{"compound": "2H-molybdenum diselenide", "system": "K-on-Mo substitution", "method": "DD-RSH-CAM", "remark": "this charge state isn't settled", "distance from the K atom to its nearest neighbour, Se (charge -3) [Å]": 2.79, "displacement of the K atom from the lattice site (charge -3) [Å]": 0.05}